DFT results

compound  space group  method  remark  result
AgSnBr3  P21/m  r²SCAN+rVV10 shifted to the HSE06 gap  -  onset of direct absorption at 1 per μm 3.53 eV; computed onset above band gap 0.45 eV; onset of direct absorption at 10 per μm 3.74 eV; direct absorption at 589 nm 0.00 per μm; efficiency of an ideal solar cell 0.5 μm thick by direct absorption 1.1 %
Na3NpF7  Cm  r²SCAN  -  computed least direct gap 1.88 eV; computed band gap with spin-orbit coupling 1.58 eV
SrCaAuBi  F-43m  r²SCAN+rVV10  -  elastic constant (C11) 92.9 GPa; elastic constant (C12) 19.8 GPa; elastic constant (C44) 15.6 GPa
VFe6Pd12  R-3  r²SCAN  -  formation energy -0.15 eV/atom
Fr2AuBr  R-3m  HSE  -  computed least direct gap 3.49 eV; computed band gap with spin-orbit coupling 3.02 eV; computed least direct gap with spin-orbit coupling 3.39 eV
Ba5VN5  C2/m  r²SCAN+rVV10  -  electrons per atom (filled shells, Ba 5p) 5.9; band centre from the Fermi level (filled shells, Ba 5p) -12.37 eV; electrons per atom (filled shells, V 3d) 3.4; band centre from the Fermi level (filled shells, V 3d) -2.37 eV; electrons per atom (filled shells, N 2p) 4.5; band centre from the Fermi level (filled shells, N 2p) -1.43 eV
La4NiIr3  Pmm2  r²SCAN  metallic, and in good metals electrons carry most of the heat  bulk over shear modulus 3.70; longitudinal sound speed 3.24 km/s; transverse sound speed 1.44 km/s; mean sound speed 1.63 km/s; Debye temperature 168 K; minimum lattice thermal conductivity 0.41 W/(m K)
SrLa3Ir8  R3m  r²SCAN  -  mean Bader basin volume (Sr) 15.4 Å³; mean Bader basin volume (La) 18.8 Å³; mean Bader basin volume (Ir) 19.6 Å³